[HSE06 ΔSCF on r2SCAN geometries] a-Ga-Zn-O (cation ratio Ga:Zn = 1:5), Ga atom (neighbours O at 1.82, 1.83, 1.90 and 1.92 Å; nearest metal Zn at 2.81 Å), defect-free, quenched sample 5 (remark: not checked against measurements; a learned potential made the glass): Ga 2p chemical shift in binding energy, referenced to the average of all Ga sites in the defect-free film = 0.17 eV
[r2SCAN ΔSCF] a-In-Zn-O (cation ratio In:Zn = 1:1), In atom (neighbours O at 2.10, 2.12, 2.18, 2.21, 2.24 and 2.27 Å; nearest metal Zn at 3.14 Å; 3.05 Å from the defect) at interstitial H (charge +1; as a hydroxyl; nearest metals In at 2.6 Å, In at 2.7 Å, In at 2.8 Å, Zn at 3.0 Å and In at 3.1 Å) (remark: not checked against measurements; a learned potential made the glass; without the cell's charged background, about 0.2 eV higher per unit of positive charge): In 3d chemical shift in binding energy, referenced to the average of all In sites in the defect-free film = 0.14 eV
[RPBE//r2SCAN+rVV10] fluorinated rutile SnO2(110) (9.3 F/nm²), reaction Sn* + 4 F* + 2 SiI4(g) → Sn vacancy + SnF2I2(g) + 2 SiFI3(g) at a top Sn atom (originally bonded to 5 O and 1 F), 1.29 nm² cell (remark: r2SCAN+rVV10 missed its lab check on which materials etch; sensitive to the slab's thickness): energy change of the overall reaction per etched atom = 0.35 eV
[detailed balance with unit sticking on optB88-vdW//rev-vdW-DF2] cyclo[C(CH3)CH2CH2CH2CH] adsorbed on Ir(100) (remark: the same calculation in rev-vdW-DF2 missed its lab check on binding energies): log10 of the rate constant for desorption in s⁻¹ at 200 °C = -0.5, log10 of the rate constant for desorption in s⁻¹ at 300 °C = 2.8, log10 of the rate constant for desorption in s⁻¹ at 400 °C = 5.1
[optB88-vdW//rev-vdW-DF2] reaction HfHCpCl* → HfHCl* + (Cp)* on Hf/N-terminated HfN(100) (remark: the same calculation in rev-vdW-DF2 missed its lab check; close to its periodic image, so may depend on the cell's size; a much lower path may exist; DFT didn't follow the whole path): forward activation barrier from the adsorbed reactant = 1.40 eV
[r²SCAN] polar orthorhombic HfO2 (Pca21), Ta_Hf–Si_Hf center, charge -1, C1 symmetry, atom: the defect's Si, with 3 O as neighbours: largest wavenumber from the one-atom partial Hessian (rest of the lattice frozen) = 443 1/cm, single-atom vibrational frequency along the axis of intermediate stiffness with all other atoms frozen = 395 1/cm, lowest principal Einstein frequency of the atom with the rest of the lattice held fixed = 361 1/cm
[LAK on r2SCAN geometries] a-Ga-Zn-O (cation ratio Ga:Zn = 1:1), Ga atom (bonded to 4 O; to 5 O without the defect; 2.63 Å from the defect) at an O vacancy (charge +2; the missing O was bonded to 2 Ga and 1 Zn; nearest metals Zn at 1.6 Å, Ga at 2.2 Å, Ga at 2.6 Å, Zn at 3.2 Å and Ga at 3.3 Å) (remark: such values missed their lab check; a learned potential made the glass; includes a lasting rearrangement of the glass): gallium-71 quadrupolar coupling C_Q = 15.2 MHz
[LAK on r2SCAN geometries] GaP:Sn (F-43m, N_Sn = 3.9×10²⁰ cm⁻³, 1.56% of Ga sites), periodic array of neutral dopants, at the undoped r2SCAN lattice, no spin-orbit coupling (remark: the same calculation in HSE06 missed its lab check): calculated shift in band-gap energy when the undoped host is given as many electrons, balanced by a uniform positive background charge = 0.001 eV
[RPBE on r2SCAN+rVV10 geometries] short-circuited Rh/o-Hf0.5Zr0.5O2/Rh heterostructure (polar Pca2_1 phase, all layers (111)-oriented), 6 cation planes thick, ordered alloy, fcc Rh strained to fit the film, abrupt single-domain model, polarization counted from cubic fluorite, with 1/2 F added for each outermost cation at its top interface, polarized away from the top interface (remark: not checked against measurements; includes any change in the interface's reconstruction): energy change from the stoichiometric interface (relative to F2 at 0 K, uncorrected) = -2.77 eV per F added
[RPBE at r2SCAN's lattice] wurtzite GaN (P63mc), Mn_Ga–Li_Ga center, charge -1, Cs symmetry: average distance between the defect Li atom and 3 neighboring N atoms = 1.979 Å
[r2SCAN+rVV10 with HSE06 band edges] zinc-blende CdTe (F-43m), Mo on Cd's site (remark: spin-orbit coupling matters here, and is left out; less sure for a partly filled d or f shell): (1+/2+) thermodynamic transition level above the valence band edge = 0.55 eV, (1+/2+) thermodynamic transition level below the conduction band edge = 1.02 eV
[r2SCAN on HSE06 geometries] monoclinic ZrO2 (P21/c), Sr_Zr–Nb_Zr center, charge -2, spin 1/2, about C1 symmetry, nucleus: O with 1 Nb at 1.94 Å, 1 Zr at 1.99 Å and 1 Sr at 2.29 Å, 1.94 Å from the atom with the most spin: ¹⁷O quadrupole coupling constant = 2.45 MHz, Voronoi atomic spin population ρ = 0.005 electrons
[rev-vdW-DF2] clean Rh(111), band of the Rh-O stretch of O bonded to Mo and Rh (2 modes per cell) at the reacting site before the step MoO2Cl* → MoO2* + Cl* (earlier: MoO2Cl2 dissociates at its bond to Cl), 1.0 nm² cell (remark: such values missed their lab check in r2SCAN+rVV10): intensity-weighted ⟨ν̃_harm⟩ = 352 1/cm
[r2SCAN+rVV10] Zn2SiO4 (amorphous), reaction Si-O + NH3 → Si-NH2 + H-O of one molecule with one Si-O bond, at one 1.65 Å bond picked for a low product, with the attacked Si bonded to 4 O, and the leaving O to 1 Si and 2 Zn at angles of 119° and 123° to the bond, with the molecule beside it, before it reacts (remark: a learned potential made the glass; other bonds change too): separation between the Si under attack and the departing O = 1.62 Å, interatomic distance from the attacked Si center to the N of the reacting molecule = 3.05 Å, r(N_mol···H_transferred) = 1.02 Å, leaving O–transferred H separation = 2.24 Å
[PBEsol on HSE06 geometries] α-Al2O3 (R-3c), Y_Al–N_O center, charge 0, spin 1/2, about C1 symmetry, nucleus: Al with 5 O at 1.83 to 1.99 Å and 1 N at 1.92 Å, 1.92 Å from the atom with the most spin: Voronoi atomic spin population ρ = 0.002 electrons
[r2SCAN+rVV10] a 3-atom Mo cluster on bare IrO2(110), lowest form found, unreacted with the surface (remark: this method missed its lab check; may include a change of the surface itself; rests on an intact structure that is metastable against reacting with the surface; the thin slab distorts): energy released per atom when isolated adatoms aggregate into the cluster (positive if exothermic) = 0.34 eV, energy required to detach a single atom from the cluster onto the bare surface as an isolated adatom = 0.28 eV, energy per atom relative to the bulk metal = 0.57 eV, binding energy per atom relative to free atoms (positive = bound) = 5.42 eV